Pt2SSe3 (P21/m) by rVV10 -> average DOS within approximately ±0.4 eV of the Fermi level 0.262 states/eV per atom